Calculated properties

Crystal & Symmetry & Theory & Remark & E_f [eV per atom] \\
\hline
Ni4CoGd & Cmmm, No. 65 & MACE-MPA-0 (machine-learned potential) & - & -0.3 \\
Si4C2SnGe & Pm & GGA-PBE & - & 0.3 \\
CdZnAg8Mg2Li4 & P2/m, No. 10 & SevenNet-0 (machine-learned potential) & - & -0.2 \\
Al5P4As & Imm2 & r²SCAN & - & -0.7 \\
Ni4CoFe3B4 & Amm2, No. 38 & vdW-DF-cx & doubtful: it includes the strain energy of another functional's geometry & -0.3 \\
PtVSe2Te2 & Cm, No. 8 & vdW-DF-cx & doubtful: it includes the strain energy of another functional's geometry & -0.4 \\
CrMoW2N4 & P-3m1, No. 164 & GGA-PBE & doubtful: it includes the strain energy of another functional's geometry & -0.4 \\
IrPtSi2 & P21/m & GGA-PBE & - & -0.7 \\